Computed values

CaPt3B2 (space group P6/mmm) by SevenNet-l3i5 (machine-learned potential) -> volume 14.4 Å³ per atom